DFT results

With r²SCAN+rVV10, we obtain for the (100) surface of Hg2GeTe4 (I-4) a specific surface energy of 0.4 J/m2. With r²SCAN, we obtain for the (301) face of intermetallic Mg2MnPd6 (P42/mnm) a specific surface energy of 1.4 J/m2. Calculations on the (02-21) face of intermetallic Zr3Pd4 (R-3) with r²SCAN yield a specific surface energy of 1.8 J/m2. With r²SCAN+rVV10, we obtain for the (110) surface of K2HfSe3 (C2/m) a specific surface energy of 0.5 J/m2. With r²SCAN, we obtain for the (331) surface of Sr2Ag2Al (Fdd2) a specific surface energy of 0.7 J/m2. With r²SCAN, we obtain for the (012) face of ordered Zr0.125Ti0.875O2 (P1) a specific surface energy of 1.0 J/m2. Calculations on the (001) face of ordered Sn0.75Ge0.25O2 (Immm) with r²SCAN yield a specific surface energy of 1.2 J/m2. Calculations on the (011) surface of Ba2P2O7 (Pnma) (another cut) with r²SCAN+rVV10 yield a specific surface energy of 1.7 J/m2.